Within r2SCAN, the $\mathrm{Si_{Hf}}$–$\mathrm{F_{O}}$ center in baddeleyite-type hafnium dioxide (charge +1, on the O site with 3 Hf at 2.04 to 2.14 Å, atom: Hf with 6 O at 2.03 to 2.22 Å and 1 F at 2.12 Å, 2.1 Å from the defect) is found to have a QTAIM atomic charge of Hf in the ground state of 2.67 e and a change in Hf Bader charge relative to the perfect crystal of 0.02 e.